Simulation summary

With HSEsol, we obtain for rhombohedral Ge7Si3 in R3m (+2.4% (11-20) biaxial strain, out-of-plane dimension fixed) a calculated smallest direct gap of 1.023 eV, an E_strained − E_unstrained of 15.74 meV/atom and an average in-plane normal stress (+ tensile, − compressive) of 4.634 GPa.

Calculations on Sn2Ge3SeTe4 in R3m with hybrid DFT (HSE06) yield a calculated smallest direct gap of 0.893 eV.

With HSE06+D3(BJ), we obtain for monoclinic ThSe2Cl2 in C2/m (-3% (001) biaxial strain) a calculated smallest direct gap of 2.023 eV, an E_strained − E_unstrained of 11.64 meV/atom and an average in-plane normal stress (+ tensile, − compressive) of -2.296 GPa.

With MN15, we obtain for trigonal Zr2PtS6 in P-3m1 (+2% uniaxial strain parallel to [1-100]) a calculated smallest direct gap of 3.555 eV.